First-principles data

hexagonal CdZn₃La₂ (space group P6̄m2, No. 187) was studied in DFT (PBEsol) (remark: doubtful: the cell and its end members may not have kept one structure), where its energy of mixing ΔE_mix (reference states: LaCd₂ and LaZn₂, both in space group P6/mmm) equals 22.52 meV per atom.